Simulation summary

* KH3S2O8 (010) surface (P21/c, No. 14), O-terminated, with a half-occupied layer of S2O4, H, H, O and HO beneath, from the bulk band edges: HSE06 hybrid DFT ionization potential 9.6 eV
* chalcopyrite CaGeN2 (101) surface, terminated by a half-occupied layer of N, with Ca beneath, from the bulk band edges: r2SCAN meta-GGA ionization potential 3.5 eV
* VNbO5 (011) surface (Pnma, No. 62), O-terminated, with a half-occupied layer of O and V beneath, from the bulk band edges: r2SCAN meta-GGA ionization potential 9.2 eV
* Al2GaCu3Se6 (111) surface (C2, No. 5), terminated by 3 Cu, with 3 Se, 3 Cu, 3 Se and Ga2Al beneath, from the bulk band edges: r2SCAN meta-GGA ionization potential 5.1 eV
* Ge3O4 (100) surface (P42/mbc, No. 135), terminated by Ge (out of GeO2), with 2 O (out of GeO2) and Ge beneath, from the bulk band edges: HSE06 hybrid DFT ionization potential 5.2 eV
* Ba2CaWO6 (barium calcium tungstate) (I4/m, No. 87), (110) face, terminated by a half-occupied layer of Ba, with O beneath, from the bulk band edges: r2SCAN meta-GGA ionization potential 4.2 eV
* ZrCuSiAs-type ZnLaAsO (102) surface, ZnO-terminated, with As beneath, from the bulk band edges: r2SCAN meta-GGA ionization potential 3.9 eV
* RuSbTe (001) surface (P21, No. 4), Sb-terminated, with Te beneath, from the bulk band edges: HSE06 hybrid DFT ionization potential 5.4 eV
* Ca2VN3 (C2/c), (10-1) surface, ending in CaV over CaN2, from the bulk band edges: HSE06 hybrid DFT ionization potential 3.6 eV
* ZnCu2SiSeS3 (001) surface (Cm, No. 8), terminated by a half-occupied layer of Cu, with Se beneath, from the bulk band edges: r2SCAN meta-GGA ionization potential 4.6 eV
* BeMgSe2 (110) surface (I-42d, No. 122), Se-terminated, with MgBe beneath, from the bulk band edges: HSE06 hybrid DFT ionization potential 6.5 eV
* BiKP2S6 (100) surface (P21, No. 4), S-terminated, with S beneath, from the bulk band edges: HSE06 hybrid DFT ionization potential 6.7 eV
* ZrBiO4 (010) surface (P-1, No. 2), terminated by a half-occupied layer of O, with a half-occupied layer of O and Bi beneath, from the bulk band edges: r2SCAN meta-GGA ionization potential 5.8 eV
* In2CuPSe2 (100) surface (I-4m2, No. 119), In2CuPSe2-terminated, with In2CuPSe2 beneath, from the bulk band edges: r2SCAN+rVV10 ionization potential 4.8 eV
* SnFe2Cu6S8 (111) surface (P-4m2, No. 115), Cu2FeSnS4-terminated, with Cu4FeS4 beneath, from the bulk band edges: r2SCAN meta-GGA ionization potential 5.5 eV
* AlZn2CuS4 (110) surface (I-42m, No. 121), Zn2S2-terminated, with CuAlS2 beneath, from the bulk band edges: HSE06 hybrid DFT ionization potential 6.4 eV
* CuRb2Br3 (013) surface (Pnma, No. 62), Cu-terminated, with Rb beneath, from the bulk band edges: r2SCAN+rVV10 ionization potential 4.1 eV
* VCaO3 (001) surface (P-1, No. 2), Ca-terminated, with 3 O beneath, from the bulk band edges: HSE06 hybrid DFT ionization potential 4.0 eV
* β-lanthanum disulfide (100) surface, S-terminated, with LaS beneath, from the bulk band edges: HSE06 hybrid DFT ionization potential 5.7 eV
* Zn3CdO4 (110) surface (Pmn21, No. 31), CdO-terminated, with ZnO beneath, from the bulk band edges: r2SCAN meta-GGA ionization potential 5.8 eV
* HgZnTe2 (P-4m2), (001) surface, ending in half a plane of Hg over Te, from the bulk band edges: r2SCAN+rVV10 ionization potential 4.9 eV
* catamarcaite (Cu6GeWS8), (10-11) face, terminated by 4 S, with Cu2S2 beneath, from the bulk band edges: HSE06 hybrid DFT ionization potential 6.0 eV
* VCu3SeS3 (0001) surface (R3m, No. 160), V-terminated, with SeS3 beneath, from the bulk band edges: HSE06 hybrid DFT ionization potential 4.5 eV
* 6H-Ru2InBa3O9 (0001) surface, terminated by a half-occupied layer of In, with 3 O beneath, from the bulk band edges: HSE06 hybrid DFT ionization potential 5.5 eV
* AlYSe3 (20-1) surface (Pm, No. 6), terminated by AlSe (out of AlSe2), with Se beneath, from the bulk band edges: HSE06 hybrid DFT ionization potential 6.7 eV
* V2FeSe4 (20-1) surface (Cm, No. 8), Se-terminated, with Se and V beneath, from the bulk band edges: HSE06 hybrid DFT ionization potential 5.2 eV
* Ba3Sc2WO9 (P-3m1), (01-11) surface, ending in Sc2WO6 over O, from the bulk band edges: r2SCAN meta-GGA ionization potential 6.0 eV
* FeSbO4 (iron antimonate) (Cmmm, No. 65), (111) face, terminated by 2 O, with FeSb beneath, from the bulk band edges: r2SCAN+U ionization potential 7.7 eV
* LiSbF4 (P213), (210) surface, ending in F over Sb, from the bulk band edges: HSE06 hybrid DFT ionization potential 7.8 eV
* ScNiON (001) surface (P4/mmm, No. 123), NiO-terminated, with ScN beneath, from the bulk band edges: HSE06 hybrid DFT ionization potential 4.4 eV
* SnPtTe (110) surface (P213, No. 198), terminated by a half-occupied layer of Sn, with Pt2SnTe beneath, from the bulk band edges: HSE06 hybrid DFT ionization potential 4.7 eV
* Bi2Mg6PN (110) surface (Fm-3m, No. 225), terminated by 2 Mg, with Mg2Bi2PN beneath, from the bulk band edges: r2SCAN meta-GGA ionization potential 3.9 eV